Simulation summary

CuAlTe2 in I-42d, Zn substituting for Cu, 1 in 8 | r2SCAN | energy of substitution: 1.07 eV
BaSbO$_2$Cl in Cmcm, orthorhombic | PBEsol | theoretical direct gap E$_g$,dir: 2.942 eV
Ba2In3Ga4Sn in C222, Zn substituting for Ga (site 2 of 3), 1 in 12 | r2SCAN | cell length a: 6.880 Å | lattice parameter b: 6.889 Å | cell length c: 11.18 Å | mean distance between the dopant and its 4 nearest neighbours: 2.777 Å | volumetric strain based on volume per atom: -0.301 %
Ti5Mo in P-1 | r²SCAN+SOC | V/N: 16.8 Å^3/atom
CsK$_2$At$_3$ (10-10) in P-3m1, trigonal, 18.1 Å thick film | LDA | theoretical direct gap E$_g$,dir: 1.983 eV
TaO2F in Imma, neutral Ta vacancy, 32-atom cell | HSE06 | theoretical largest eigenvalue gap in the neighborhood of the Fermi level: 2.483 eV | theoretical gap between the highest occupied and lowest unoccupied levels: 0.033 eV | net magnetic moment of the simulation cell (spin only): 3 μB | highest spin magnetic moment among all atomic sites: 0.642 μB; vs lab value: undoped TaO2F (Pm-3m): optical gap 4.1 eV (powder, diffuse reflectance)
Ba$_2$UCoO$_6$ in Fm-3m, cubic, Co-site Ag, sublattice concentration 1/4 | PBEsol+U | net magnetic moment of the simulation cell (spin only): 9.978 μB | highest spin magnetic moment among all atomic sites: 2.570 μB
ordered InP$_{0.375}$As$_{0.625}$ in P3m1, trigonal, In-site Hg (site 3 of 8), sublattice concentration 1/24 | MS1 (remark: doubtful: it includes the strain energy of another functional's geometry) | energy of substitution: 1.14 eV
cobalt distannide in I4/mcm, tetragonal, Sn-site Ti, sublattice concentration 1/16 | optB86b-vdW (remark: doubtful: it includes the strain energy of another functional's geometry) | energy of substitution: -0.48 eV
Fe4Co3NiB4 in Amm2, neutral Fe vacancy (site 2 of 3), 36-atom cell | r²SCAN+rVV10 | DOS within ~0.4 eV of E$_F$: 0.552 states/eV per atom | DOS spin polarization near E$_F$: -52.11 % | net magnetic moment of the simulation cell (spin only): 39.06 μB | highest spin magnetic moment among all atomic sites: 2.747 μB
LiBaP (11-20) in P6$_3$/mmc, hexagonal, 6.7 Å thick film | HSEsol | theoretical energy gap: 0.84 eV
Hf2PtSe4Te2, Sb substituting for Te (next to 2 Hf and 1 Pt) in a sheet, 1 in 10 | HSE06 | theoretical largest eigenvalue gap in the neighborhood of the Fermi level: 0.545 eV | theoretical gap between the highest occupied and lowest unoccupied levels: 0.000 eV
NiI$_3$ in R-3, rhombohedral | rVV10 | net spin moment: 0.25 μB/atom
TiNiCo$_2$Al$_{10}$ in I4/mmm, tetragonal | HSE06 (remark: doubtful: it includes the strain energy of another functional's geometry) | enthalpy of mixing ΔH$_{mix}$ from the P4/mmm end members TiCoAl$_5$ and NiCoAl$_5$: 27.11 meV/atom
BaAgInP2 in C2/m, (110) surface, 8.1 Å film | HSE06 | theoretical direct gap E$_g$,dir: 1.484 eV
MgBeZnTe3 in P3m1 | HSE06 | cell length a: 4.276 Å | cell length c: 10.69 Å | calculated density: 4.725 g/cm^3 | mean nearest-neighbour distance: 2.576 Å | minimum nearest-neighbour distance: 2.434 Å